HSE06 ΔSCF on r²SCAN+rVV10 geometries run on adsorbate-free (100) surface of Si0.5Ge0.5 with p(2×2)-ordered tilted dimers, surface Si atom (bonded to 3 Ge, and to O of the adsorbate; 0.6 Å below the adsorbate-free surface's top heavy atom) beside intact adsorbed CO2, θ = 0.82 nm⁻² (remark: one random arrangement of the alloy) finished: core-level Si 2p3/2 binding energy (from the vacuum level of the adsorbate-free surface, calibrated to one measured line) = 104.69 eV, core-level Si 2p3/2 binding-energy shift (relative to the substrate's own line) = 0.46 eV
r²SCAN ΔSCF on r²SCAN+rVV10 geometries run on bare monoclinic HfO2(001), Si atom (in C3H9Si; bonded to 3 C, and to O of the surface) of reacted SiMe3(NHSiMe3) (split into C3H10NSi (on Hf) and C3H9Si (on O)), coverage 0.95 per nm² (remark: its lab check passed, but had no case like this; the surface is metastable, as it has a lower form; other products may be lower) finished: core-level Si 2p3/2 binding energy (from the vacuum level of the adsorbate-free surface, calibrated to one measured line) = 106.41 eV
PBEsol ΔSCF on r²SCAN+rVV10 geometries run on dimerized Si(100) (2×1) fully covered by OH/H pairs, one per dimer, with the OH groups in line along one side of the row, Si atom (in a molecule with no bond to the surface; bonded to N and 3 C; one of 2 alike) of intact adsorbed SiMe3(NHSiMe3), θ = 0.85 nm⁻² (remark: its lab check passed, but had no case like this; the surface is metastable, as it has a lower form) finished: core-level Si 2p3/2 binding energy (from the vacuum level of the adsorbate-free surface, calibrated to one measured line) = 105.04 eV, core-level Si 2p3/2 binding-energy shift (relative to the substrate's own line) = 1.33 eV
HSE06 ΔSCF on r²SCAN+rVV10 geometries run on α-quartz SiO2(10-10) with 7.6 vicinal silanols per nm², surface Si atom (bonded to 3 O, and to O of the adsorbate; 1.4 Å below the adsorbate-free surface's top heavy atom) beside reacted atomic O (turned into HO2 (with OH from the slab, on Si)), coverage 0.76 per nm² (remark: its lab check passed, but had no case like this; other products may be lower) finished: core-level Si 2p3/2 binding energy (from the vacuum level of the adsorbate-free surface, calibrated to one measured line) = 108.93 eV, core-level Si 2p3/2 binding-energy shift (relative to the substrate's own line) = 0.10 eV
r²SCAN ΔSCF on r²SCAN+rVV10 geometries run on β-Si3N4(0001) with 6.0 NH2 and 6.0 NH per nm², Si atom (in C2H7NSi; bonded to H and N, and to N of the surface) of the adsorbed product of the step N-SiH(NMe2)2* + H → N-SiH(NMe2)* + HNMe2 (earlier: SiH(NMe2)3 binds at N-H and loses NMe2 as HNMe2), coverage 0.67 per nm² (remark: its lab check passed, but had no case like this; the product may have lower forms) finished: core-level Si 2p3/2 binding energy (from the vacuum level of the adsorbate-free surface, calibrated to one measured line) = 104.68 eV, core-level Si 2p3/2 binding-energy shift (relative to the substrate's own line) = 0.01 eV, initial-state part of the Si 2p3/2 shift (relative to the substrate's own line) = -0.02 eV, final-state (screening) part of the Si 2p3/2 shift (relative to the substrate's own line) = 0.03 eV
PBEsol ΔSCF on r²SCAN+rVV10 geometries run on OH-terminated α-Al2O3(0001) with terminal and bridging OH densities of 5.1 and 5.1 nm⁻², respectively, Si atom (in SiH3; bonded to 3 H, and to O of the surface) of the adsorbed product of the step O-H* + SiH3(NiPr2) → O-SiH3* + HNiPr2, θ = 0.73 nm⁻² (remark: its lab check passed, but had no case like this; the product may have lower forms) finished: core-level Si 2p3/2 binding energy (from the vacuum level of the adsorbate-free surface, calibrated to one measured line) = 106.44 eV
PBEsol ΔSCF on r²SCAN+rVV10 geometries run on pristine Ir(111), Si atom (in C4H12N2Si; bonded to 2 N, and to 2 Ir of the surface) of reacted SiH2(NMe2)2 (split into C4H12N2Si (on Ir) and 2 × H (on Ir)), θ = 0.98 nm⁻² (remark: its lab check passed, but had no case like this; other products may be lower) finished: core-level Si 2p3/2 binding energy (from the Fermi level, calibrated to one measured line) = 100.00 eV